First-principles data

Within a learned potential, which relaxed it where DFT didn't, TiOF (P4/mmm) is found to have a volume of the structure optimised with an ML potential alone of 10.67 A^3/atom, an energy of formation from structural optimisation using only a machine-learning force field of -3.290 eV atom⁻¹ and a ΔE_hull from MLFF-only structural relaxation of 43 meV/atom. Within r²SCAN+rVV10, Rb2CeBr6 (Fm-3m) is found to have a heat of formation of -1.92 eV atom⁻¹. beta-CsCoO2 was studied in r²SCAN+rVV10, where its total magnetic moment per atom equals 0.00 μ_B/atom. Within DFT-r2SCAN, Co6Ga5Ge3 (R3m) is found to have a cell volume per atom of 12.7 A^3/atom.